Task: estimate the DFT (r2SCAN) result for La2Tm3Ru2 (P-1) (remark: 4f levels left out).
Answer: computed VBM–CBM gap 0.00 eV

Task: estimate the DFT (r2SCAN) result for ThTc2 (P6_3/mmc).
Answer: computed VBM–CBM gap 0.00 eV
Experimentally, it has a band gap of 0 eV (C-14, a metal, no gap).

Q: What does hybrid DFT (HSE06) give for majindeite (Mg2Mo3O8)?
A: The computed VBM–CBM gap is 3.04 eV.

Task: estimate the DFT (r2SCAN) result for Ti2V2GaAlC2 (P-6m2).
Answer: computed VBM–CBM gap 0.00 eV

Q: What does hybrid DFT (HSE06) give for ThTe2 (Pnma)?
A: The computed VBM–CBM gap is 0.53 eV.

Task: estimate the hybrid DFT (HSE06) result for KLi2VTe4 (I-42m).
Answer: computed VBM–CBM gap 1.11 eV

Q: What does hybrid DFT (HSE06) give for MgAl2GeP4 (Pc)?
A: The computed VBM–CBM gap is 1.88 eV.

Task: estimate the DFT (r2SCAN) result for Ni10Zn8GeAs2 (P-3m1).
Answer: computed VBM–CBM gap 0.00 eV